DFT results

| Crystal | Space group | System | Functional | Remark | Work function [eV] |
|---|---|---|---|---|---|
| MgRh2Al | P4/mmm | (110) slab, 4.2 Å slab | SCAN+rVV10 | - | 4.51 |
| ScZrN2 | P4/mmm | (110) slab, 9.0 Å slab | HLE17 | doubtful | 2.93 |
| Ge3SiC4 | Cm | (010) slab, 6.5 Å slab | mBEEF | - | 5.01 |
| WRu2Si | P4/mmm | (110) slab, 6.0 Å slab | DFT-r2SCAN | - | 4.76 |